DFT results

Q: What does r2SCAN with spin–orbit coupling give for rhombohedral Ba7Ti(BO3)6 (space group R-3, rhombohedral)?
A: The valence spin splitting is 0.00 meV, the valence spin splitting coefficient α is 0.00 eV Å, the conduction spin splitting is 0.00 meV and the conduction spin splitting coefficient α is 0.00 eV Å.